Calculated properties

HSE06 hybrid DFT predicts that boron on the carbon site (next to 4 Si) in WSi2C3 in P3m1, no. 156 (1/12 substitution) has an average DOS within approximately ±0.4 eV of the Fermi level of 0.189 states/eV per atom.
DFT (PBEsol) predicts that tin on the silicon site in orthorhombic beryllium silicon nitride (1/8 substitution) (remark: doubtful: the cell isn't fully relaxed) has a calculated largest Eg near the Fermi energy of 4.590 eV and a calculated E_gap (HOMO-LUMO) of 4.590 eV.